DFT results

Compound; Symmetry; System; Theory; E_vac − E_CBM [eV]; experiment
In2GaAs2Sb; Imm2; (100) surface, 8.8 Å film; PBEsol; 4.04; -
MgZnTe2; R3m; (11-20) surface, 8.8 Å film; PBEsol; 3.44; -
Pb4SSe2Te (110); P4mm, no. 99; 6.1-Å-thick slab; PBEsol; 3.34; -
MgSnO3; C2/m; (001) surface, 12.0 Å film; PBEsol; 5.03; -
chalcopyrite CuGaSe2; I-42d; (110) surface, 9.9 Å film; PBE; 4.10; CuGaSe2 (I-42d): electron affinity = 4 eV
antifluorite Li2S; Fm-3m; (110) surface, 8.1 Å film; rSCAN; 1.68; -
Al2As2InP (100); Imm2, no. 44; 8.2-Å-thick slab; PBE+D3(BJ); 4.12; -
N2OTi2 (010); Cc, no. 9; 7.7-Å-thick slab; PBE; 4.54; -